PBE0-D3(BJ)//ωB97X-D3(BJ) run on the gas-phase ion-pair formation e⁻ + OsI4 → OsI3⁺ + I⁻ + e⁻ (remark: not checked against measurements) finished: thermochemical threshold energy at 0 K = 7.19 eV